{"compound": "Ra9Hg2Se9", "space_group": "I4/mmm", "method": "r²SCAN+rVV10", "calculated energy gap [eV]": 0.2}
{"compound": "Sm6Os5Be7", "space_group": "P63/mcm", "system": "(10-10) surface", "method": "r²SCAN", "workfunction [eV]": 3.2}
{"compound": "HfTi12", "space_group": "P63/m", "method": "r²SCAN", "ΔE_f [eV per atom]": 0.0}
{"compound": "ScHf2ZrC2N2", "space_group": "R-3m", "method": "r²SCAN", "shear elastic modulus [GPa]": 188, "elastic modulus [GPa]": 447}
{"compound": "Hf2ZnGeSb2", "space_group": "P-4m2", "method": "r²SCAN", "ρ [g/cm3]": 9.73, "ΔE vs. competing phases [meV/atom]": 144, "E_coh [eV per atom]": 4.21, "electronic DOS g(E_F) [per eV per atom]": 0.65}
{"compound": "Ca2ZrO3", "space_group": "P63/mmc", "method": "r²SCAN", "volume [Å3/atom]": 13}
{"compound": "SmPaO4", "space_group": "Fd-3m", "method": "HSE", "remark": "4f levels left out", "calculated energy gap [eV]": 4.5}
{"compound": "TaPd6Al", "space_group": "P4/mmm", "method": "r²SCAN", "shear elastic modulus [GPa]": 93, "elastic modulus [GPa]": 241}
{"compound": "NaLi5MgTe4", "space_group": "R3m", "method": "optB86b-vdW", "ΔE_f [eV per atom]": -1.0}
{"compound": "Sr2Bi3O6", "space_group": "Amm2", "method": "HSE", "volume [Å3/atom]": 19}
{"compound": "B2 MnNi", "method": "r²SCAN, from the Fermi surface", "mean plasma frequency [eV]": 6.34}
{"compound": "AgCuSiSe3", "space_group": "Cc", "system": "(010) face, slab: large", "method": "the study of adsorption in HSE06 (starting from r²SCAN's structures)", "E_ads of CO (HSE06) [eV]": -0.37}
{"compound": "Zr2WRe3", "space_group": "R-3m", "system": "(10-14) surface", "method": "r²SCAN", "surface energy per unit area [J/m²]": 3.0}
{"compound": "Al2(CN2)3", "space_group": "C2/m", "system": "He(i)", "method": "r²SCAN", "remark": "in a cell of 22 atoms", "binding energy (BE) of one additional He atom [eV]": -0.48, "partial atomic volume of a single added He atom [Å^3]": 4.6}
{"compound": "LaVO4", "space_group": "P21/c", "method": "r²SCAN", "calculated smallest direct band-gap energy E_g,dir [eV]": 4.03}
{"compound": "NaInSe2", "space_group": "R-3m", "method": "r²SCAN", "optical dielectric constant calculated with r2SCAN": 6.48}